Calculated properties

According to r2SCAN, η2-AlCu (space group C2/m) (at 300 K) has a median mean free path Λ of thermal energy carriers of 47 nm, a median group velocity of heat-carrying phonons of 3.4 km s⁻¹ and a thermal-conductivity-weighted median phonon lifetime of 12 ps.
At the r2SCAN level, SnInCuS4 thiospinel (space group Imma) (at 300 K) shows a median mean free path Λ of thermal energy carriers of 85 nm, a median group velocity of heat-carrying phonons of 2.6 km s⁻¹ and a thermal-conductivity-weighted median phonon lifetime of 24 ps.
At the r2SCAN level, YZnAsO (space group R-3m) (at 600 K) shows a median mean free path Λ of thermal energy carriers of 20 nm, a median group velocity of heat-carrying phonons of 2.8 km s⁻¹ and a thermal-conductivity-weighted median phonon lifetime of 6.6 ps.
According to r2SCAN+rVV10, Al4CdSb4S (space group R3m) (at 600 K) has a median mean free path Λ of thermal energy carriers of 43 nm, a median group velocity of heat-carrying phonons of 2.3 km s⁻¹ and a thermal-conductivity-weighted median phonon lifetime of 18 ps.
According to r2SCAN, Zn2SeS (space group P-4m2) (at 300 K) has a median mean free path Λ of thermal energy carriers of 290 nm, a median group velocity of heat-carrying phonons of 2.6 km s⁻¹ and a thermal-conductivity-weighted median phonon lifetime of 82 ps.
According to r2SCAN+U, SrCrAsO6 (space group P312) (at 600 K) has a median mean free path Λ of thermal energy carriers of 8.7 nm, a median group velocity of heat-carrying phonons of 3.4 km s⁻¹ and a thermal-conductivity-weighted median phonon lifetime of 2.8 ps.
According to r2SCAN, stannite copper zinc silicon sulfide (at 600 K) has a median mean free path Λ of thermal energy carriers of 76 nm, a median group velocity of heat-carrying phonons of 2.9 km s⁻¹ and a thermal-conductivity-weighted median phonon lifetime of 20 ps.
At the r2SCAN level, Cu2ZnSnSe4 (CZTSe) (space group I-42m) (at 300 K) shows a median mean free path Λ of thermal energy carriers of 200 nm, a median group velocity of heat-carrying phonons of 2.2 km s⁻¹ and a thermal-conductivity-weighted median phonon lifetime of 100 ps.